First-principles data

Zr4Ti7VMo4 (space group C2/m) (far pair) was studied in r²SCAN (remark: doubtful: the cells may differ in a second way, such as a distortion that only some of them made, so their differences needn't come from the stated change), where its mean density of states in a window of roughly ±0.4 eV centred on EF equals 1.284 states/eV per atom and its pair interaction energy E_int (negative values indicate attraction) equals -0.044 eV.